Calculated properties

Cd₂Hg₂S₃Se [#156] was studied in CHGNet 0.3.0 (machine-learned potential), where its volume per atom equals 27.5 Å³/atom. The point defect Sb_Te in ZnTe (1 in 16) was studied in PET-OMat-S+D3(BJ) (machine-learned potential), where its substitution energy equals 1.29 eV.